First-principles data

| Crystal | Space group | System | Functional | Result |
|---|---|---|---|---|
| YPtGe | Pnma | - | DFT-r2SCAN | volume 19.4 Å³/atom |
| VMo2O6 | P42/mnm | gap: HSE06, wavelength: 365, period: 100, width: 30, height: 150 | r2SCAN+rVV10, with independent particles | film's refractive index n at 365 nm 3.05; film's extinction coefficient k at 365 nm 1.24 |